Crystal; Symmetry; Functional; Volume-normalised absorption cross-section of a small spherical particle in water over 400–700 nm [μm²/μm³]; Volume-normalised absorption cross-section of a small spherical particle in water over 700–1350 nm [μm²/μm³]
hexagonal In₃Pt₂NiSc₃; P-62m; DFT (r2SCAN); 15; 4.9